Computed values

[PBEsol] CsRbAuP (Amm2), S substituting for P (6-fold site), 1 in 8 (remark: doubtful): energy of substitution = -0.44 eV
[r2SCAN] ordered Hf₁.₅Ti₁.₅Ni₂Zn (#139): mass density = 9.508 g/cm3, mean nearest-neighbour (NN) spacing = 2.678 angstrom, a-axis lattice constant = 4.380 angstrom, unit cell dimension c = 19.02 angstrom, mean interatomic distance between titanium and its 14 nearest neighbouring atoms = 2.883 angstrom, mean interatomic distance between hafnium and its 14 nearest neighbouring atoms = 2.883 angstrom